Task: estimate the DFT-LDA result for In3Ga5Al2P6As4 [No. 5].
Answer: directionally averaged hole effective mass (harmonic mean) 0.148 m_e

Task: estimate the WC result for B12SbP [No. 160].
Answer: directionally averaged hole effective mass (harmonic mean) 0.653 m_e

Task: estimate the GGA-PBEsol result for K2AuCoO4 [No. 38] (remark: doubtful: the gap is so narrow that the bands may be inverted).
Answer: directionally averaged hole effective mass (harmonic mean) 3.620 m_e

Task: estimate the r²SCAN result for Mg2Si3O8 [No. 12].
Answer: directionally averaged hole effective mass (harmonic mean) 2.927 m_e

Task: estimate the r²SCAN result for Rh4BiP3S4 [No. 146].
Answer: directionally averaged hole effective mass (harmonic mean) 0.558 m_e, optical transition energy (median) 3.149 eV and mixing enthalpy with respect to P213 RhBiS and P213 RhPS 92.82 meV/atom

Q: What does HSE06+D3(BJ) give for Au2N4TeSe [P1]?
A: The directionally averaged hole effective mass (harmonic mean) is 1.406 m_e and the mixing enthalpy with respect to P-1 AuN2Te and P-1 AuN2Se is 1.127 meV/atom.

Task: estimate the rMS-RPBEl result for Cs2Rb2Na8AsP3 [No. 42].
Answer: directionally averaged hole effective mass (harmonic mean) 1.269 m_e

Task: estimate the HISS+SOC result for YSc2H3I6 [Cm].
Answer: directionally averaged hole effective mass (harmonic mean) 1.565 m_e